Calculated properties

According to PBEsol, a neutral Ga interstitial in Mg14CrGa (P-6m2) (32-atom cell) (remark: doubtful) has a net spin magnetisation per cell of 7.541 μ_B.
According to r2SCAN, Cd3ZnS3Te (Cm) (remark: doubtful) has a hole effective mass (harmonic mean over directions) of 0.351 m_e.
According to LDA, Au<sub>Cd</sub> in wurtzite-stannite Cu<sub>2</sub>CdSiSe<sub>4</sub> (1 out of 4) (remark: doubtful: it includes the strain energy of another functional's geometry) has a substitutional energy of 1.37 eV.
According to PET-MAD-S 1.6 (machine-learned potential), YScAu2Ge2 (P3m1) has a lowest zone-center optical phonon frequency (negative if imaginary) of 70.42 1/cm.
At the r2SCAN+SOC level, Sc substituting for Ti in Mg2TiPd9 (P4/mmm) (1 in 4) shows a density of states N(E) averaged over approximately E<sub>F</sub> ± 0.4 eV of 0.798 states/eV per atom.
At the r2SCAN level, Si<sub>P</sub> in Cu<sub>3</sub>P (P6<sub>3</sub>cm) (1 out of 6) shows a substitutional energy of -0.16 eV.
At the HSE12 level, a (110) slab of HfFeRhAl (~9 Å thick, outermost Al replaced by Ga) (remark: doubtful) shows a work function Φ of 4.11 eV.
According to MACE-MPA-0+D3(BJ) (machine-learned potential), a two-dimensional crystal of Ag<sub>2</sub>CdP<sub>2</sub>S<sub>6</sub> (C2/c) (2-layer slab) has an energy of cleavage of 0.44 J m-2.
At the PBEsol level, the (010) surface of LaY5Sb6 (C2/m) (19.6 Å film) shows a specific surface energy of 1.18 J m-2.
At the HSE06 level, ordered Rb<sub>0.75</sub>K<sub>1.25</sub>PdSSe (P1) shows a calculated bandgap of 2.05 eV.
At the PBEsol+DMFT level, neutral V<sub>Co</sub> in Y<sub>2</sub>Co<sub>2</sub>Ga (P4/mbm) (simulation box of 30 atoms) shows a maximum PM-phase persistent d-shell moment of 0.386 μ_B and a largest instantaneous d-shell magnetic moment of 1.474 μ_B.
According to r2SCAN, Ta<sub>3</sub>VIr<sub>2</sub>Co<sub>4</sub> (Amm2) has a density of states N(E) averaged over approximately E<sub>F</sub> ± 0.4 eV of 0.828 states/eV per atom and a mixing enthalpy with respect to P4/mbm Ta<sub>2</sub>IrCo<sub>2</sub> and P4/mbm V<sub>2</sub>IrCo<sub>2</sub> of 14.06 meV/atom.
According to PBEsol, CuNiZn<sub>2</sub>Si (P2/m) (remark: doubtful) has a density of states N(E) averaged over approximately E<sub>F</sub> ± 0.4 eV of 0.258 states/eV per atom.
At the r2SCAN level, the (10-10) surface of NiIn<sub>6</sub>Bi<sub>2</sub> (P-62m) (thickness t = 6.9 Å) shows an average distance from each atom to its closest neighbor of 2.837 angstrom, a slab thickness d between the centres of the outermost atoms of 4.648 angstrom and a closest atom–atom distance of 2.724 angstrom.
According to PBEsol, Ca<sub>2</sub>CuO<sub>3</sub> (Immm) has a density of states N(E) averaged over approximately E<sub>F</sub> ± 0.4 eV of 0.124 states/eV per atom.
According to r2SCAN, Ag<sub>Pd</sub> in Au<sub>2</sub>PdSn (I-4m2) (1 out of 8) has a lattice parameter along the a axis of 4.139 angstrom, a unit-cell edge length c of 8.402 angstrom, an average bond length at the dopant site (12 nearest neighbors) of 2.965 angstrom and a change in cell volume per atom of 0.749 %.
According to r2SCAN, Ti substituting for Hf in HfPd5Al (P4/mmm) (25% Ti) has a lattice parameter along the a axis of 3.995 angstrom, a unit-cell edge length c of 6.906 angstrom, an average bond length at the dopant site (12 nearest neighbors) of 2.780 angstrom and a change in cell volume per atom of -0.920 %.
According to PBEsol, Eu2RuH6 (Fm-3m) has a volume of 11.0 Å3/atom.
At the optB88-vdW level, Cu<sub>4</sub>GaTe<sub>5</sub> (R3m) (remark: doubtful: it includes the strain energy of another functional's geometry) shows a heat of formation of -0.07 eV atom⁻¹.
According to r2SCAN, the (11-20) surface of VMo<sub>2</sub>CrN<sub>4</sub> (P3m1) (thickness t = 5.5 Å) has a density of states N(E) averaged over approximately E<sub>F</sub> ± 0.2 eV of 0.650 states/eV per atom.
According to PBEsol, In2SbTe (P4/mmm) (remark: without LO-TO splitting) has a top zone-centre optical mode of 139 1/cm.
According to SevenNet-0+D3(BJ) (machine-learned potential), neutral S<sub>i</sub> in Rb<sub>2</sub>Zn<sub>2</sub>OS<sub>2</sub> (C2/m) (28 atoms per supercell, pure elements as reference) has an energy of formation of 1.02 eV.
According to PET-OMat-S (machine-learned potential), the (1 1 0) surface of Co<sub>4</sub>AgAl<sub>5</sub> (P4/mmm) (thickness t = 6.0 Å) has a specific surface energy of 1.80 J m-2.
According to PBEsol+D3(BJ), CaCu<sub>2</sub>In (Pmma) (remark: doubtful: it includes the strain energy of another functional's geometry) has a heat of formation of -0.24 eV atom⁻¹.